Computed values

LaHBr2 (space group P6_3/mmc), two-dimensional crystal, 1-layer | EV93 | ionization energy: 6.92 eV
Mg7NiO8 (space group P4/mmm), neutral vacant O site (site 3 of 4), 32 atoms per supercell, pure elements as reference | r2SCAN+rVV10 (remark: doubtful: it includes the strain energy of another functional's geometry) | ΔE_f: 7.53 eV
VNi5 (space group C2/m), (110) surface, film 9.4 angstroms in thickness | r2SCAN meta-GGA | computed band gap: 0.00 eV
Ta2NbCo9 (space group R-3m), (0001) surface, film 12.3 angstroms in thickness | HSEsol (remark: doubtful) | work function Φ: 5.10 eV
Ga5NP3As (space group R3m), (11-20) surface, film 3.8 angstroms in thickness | r2SCAN+D3(BJ) | ionization energy: 5.92 eV
Y2PdPtGa4Al8 (space group I4/mmm) | MACE-MPA-0 (machine-learned potential) | formation energy from the elements: -0.58 eV per atom
MgZn5Ge3O12 (space group P1) | rigid-ion Morse (force field) | volume: 13.3 Å³/atom
BaPdO3 (space group P6_3mc), (10-10) surface, film 4.9 angstroms in thickness | HISS | computed band gap: 3.91 eV
TaTi5O12 (space group C2/m), neutral O vacancy (site 2 of 5), 36-atom cell, from the pure elements | HSE06 hybrid DFT (remark: doubtful: it includes the strain energy of another functional's geometry) | ΔE_f: 6.27 eV
CsPbI3 (space group Cmcm), neutral vacant Pb site, 30-atom supercell | HSE06 hybrid DFT (remark: doubtful: the moment doesn't fit the electron count, so bands are partly filled on this k-mesh) | computed largest E_g near the Fermi energy: 2.541 eV | computed energy gap between occupied and unoccupied states: 0.000 eV | total magnetic moment per cell: 1.001 μB | largest local magnetic moment (spin contribution): 0.296 μB
Ti2NbWCo2 (space group I4/mmm) | r2SCAN+rVV10 | density of states within about 0.4 eV of the Fermi energy: 0.919 states/eV per atom
VCu4Ru4 (space group I4/mmm) | r2SCAN meta-GGA | volume: 12.6 Å³/atom
K2MgH4 (space group I4/mmm), (001) surface, film 13.4 angstroms in thickness | DFT (PBEsol) | ionization energy: 3.64 eV
Ni13Au3 (space group Amm2), substitutional Li on the Au site (next to 2 Au and 10 Ni), substitution level 1/6 | DFT (PBEsol) | density of states within about 0.4 eV of the Fermi energy: 1.439 states/eV per atom | total magnetic moment per cell: 14.95 μB | largest local magnetic moment (spin contribution): 0.680 μB
Mg2Ag5Cu (space group Pbam), neutral Ag antisite on the Mg site, 32-atom supercell | r2SCAN meta-GGA | density of states within about 0.4 eV of the Fermi energy: 0.271 states/eV per atom
CaBi2S4, neutral vacant S site (6-fold site) in a sheet, 28-atom supercell | HSE06 hybrid DFT (remark: doubtful) | ionization energy: 5.36 eV